Ga2SbTe3Se (space group #8) was studied in DFT (LDA), where its D(E) averaged from about 0.4 eV below to about 0.4 eV above EF equals 0.446 states/eV per atom.
PbAu2Ti3 (space group #123) was studied in DFT-r2SCAN, where its D(E) averaged from about 0.4 eV below to about 0.4 eV above EF equals 0.811 states/eV per atom, its near-EF spin polarization equals 24.75 %, its highest Γ-point phonon frequency of the simulation cell equals 227.0 1/cm and its largest atomic spin magnetic moment equals 1.152 μ_B.